First-principles data

formula, symmetry, system, functional, remark, E_vac − E_CBM [eV]
N2SrTi, -, "thin film exposing the (100) face, roughly 10 angstroms thick", HISS+SOC, -, 1.26
Pb5STe4, C2/m, "(100) surface, 12.9 Å film", HSE06, -, 3.82
GeO2(001) surface, C2/m, 10.6 Å thick film, PBEsol, -, 5.79
Ag2Cl3Na(110) surface, I4/mmm, 11.0 Å thick film, LDA, -, 4.37
FGaS, -, "tin-on-gallium substitution (SnGa) in a sheet, on 1 of 12 sublattice sites", HSE06, doubtful, 5.65
Br2Cl4Rb2Ti(100) surface, I4/mmm, 10.7 Å thick film, LDA, -, 4.92
Ba5P4, Cmce, "(001) surface, 12.5 Å film", HSE12s, -, 1.17
CdHg3Se5Zn(010) surface, Imm2, 8.5 Å thick film, r2SCAN+D4, -, 4.55